Simulation summary

| formula | system | theory | remark | result |
|---|---|---|---|---|
| aqueous conversion of [Cu(C9H6NO)(H2O)] (distorted T-shaped, singlet, ligand bound by 1 phenolic O and 1 ring N) to [Cu(C9H7NO)(OH)] (T-shaped, singlet, ligand bound by 1 phenolic OH and 1 ring N, protonated at coordinated phenolic O) | balanced by liquid water; ligand, in any protonation state: 8-hydroxyquinolinate | ωB97M-V/SMD//B3LYP-D4 with no outer waters | not checked against measurements | standard Gibbs energy change at 25 °C 12.3 kJ mol⁻¹ |
| H-doped Zn₂SnO₄ (P₄₁₂₂) with 1.56% of the O sites substituted (7.7×10²⁰ cm⁻³) | periodic array of neutral dopants, site beside 3 Zn and 1 Sn, at the undoped r2SCAN lattice, site symmetry 1, no spin-orbit coupling | LAK on r2SCAN geometries | the same calculation in HSE06 missed its lab check | optical effective mass of the conduction electrons 0.474 mₑ; bare plasma energy 1.50 eV |